Calculated properties

Within r²SCAN ΔSCF on r²SCAN+rVV10 geometries, a C atom (bonded to 2 H, C and Ga; one of 2 alike) of intact adsorbed GaEt3 on clean, distorted cubic TaN(100) surface (adsorbate coverage of 0.65 per nm²) (remark: not checked against measurements; the thin slab distorts; the surface is metastable, as it has a lower form; the slab is probably too thin, so it may be 0.4 eV off) is found to have an initial-state part of the C 1s shift (relative to C bonded to 2 H, C and Ga in gaseous GaEt3, after adding the adsorbate-free surface's work function) of 0.16 eV.